Computed values

According to SevenNet-l3i5 (machine-learned potential), the (010) surface of Ti3Nb in Amm2 (7.9 Å film) (remark: doubtful) has a γ<sub>surf</sub> of 1.49 J m⁻².
According to GGA-PBEsol, a neutral P vacancy defect (Vac<sub>P</sub>) (site 1 of 3) in Nb<sub>5</sub>TaAs<sub>3</sub>P<sub>3</sub> in No. 44 (48-atom supercell, elemental reference states) has an E<sub>form</sub> of 4.58 eV.
According to r²SCAN, a neutral O vacancy (3-fold site) in BaCu2O3 in Cmmm (36-atom cell) has an average DOS within approximately ±0.4 eV of the Fermi level of 0.265 states/eV per atom.
According to r²SCAN, a neutral K vacancy defect (Vac<sub>K</sub>) in CaKAs in No. 129 (cell size N<sub>atoms</sub> = 24) has a total magnetization of the cell of 1 μB and a largest single-site spin moment (m<sub>max</sub>) of 0.234 μB.
According to r2SCAN+SOC, Al substituting for Si (site 5 of 5) in Sn3Si5C6Ge2 in P1 (1 in 10) has an average DOS within approximately ±0.4 eV of the Fermi level of 0.037 states/eV per atom.
According to HSE12, a substitutional P impurity at the Zn site (P<sub>Zn</sub>) in perovskite ZnGeO<sub>3</sub> in No. 62 (P doping level: 25%) (remark: doubtful: the cells may differ in a second way, such as a distortion that only some of them made, so their differences needn't come from the stated change) has a computed maximum bandgap in the neighbourhood of the Fermi energy of 1.191 eV and a computed energy separation between the highest filled and lowest empty states of 1.191 eV.
According to GGA-PBEsol, a (100)-oriented slab of AlScGe (film thickness ~8 Å, plane indexed on the ordered lattice, Ga replacing the outermost Al atoms) has a mean nearest-neighbor separation of 2.645 Å, a distance between the outermost atomic planes of 6.555 Å and a separation between a replacement atom and the closest atom in the rest of the thin film of 2.636 Å.
According to HSE06+D3(BJ), a substitutional Ag impurity at the vanadium site (Ag<sub>V</sub>) (4-fold site) in β-V<sub>2</sub>O<sub>5</sub> (substitution level 1/8) (remark: doubtful: it includes the strain energy of another functional's geometry) has an energy of substitution of 11.00 eV.
According to GGA-PBEsol, a substitutional Br impurity at the Se site (Br<sub>Se</sub>) in a sheet of WNbS<sub>3</sub>Se (substitution level 1/6) (remark: doubtful) has a WF of 5.82 eV.
At the PBEsol+D3(BJ) level, a substitutional Na impurity at the Ba site (Na<sub>Ba</sub>) (8-fold site) in Sn<sub>2</sub>Ba<sub>3</sub>O<sub>7</sub> in No. 10 (substitution level 1/6) shows a total magnetization of the cell of 0.997 μB and a largest single-site spin moment (m<sub>max</sub>) of 0.198 μB.
According to PBEsol+DMFT, the Ni<sub>2</sub>Fe<sub>3</sub>(001) surface in No. 53 (t<sub>film</sub> = 11.3 Å) has a long-time d-shell moment in the paramagnet (maximum over sites) of 2.443 μB and a highest instantaneous on-site magnetic moment of the d electrons of 2.702 μB.
According to MN15, Cu2CdSiTe4 in Fmm2 has a computed E<sub>gap</sub> of 2.62 eV.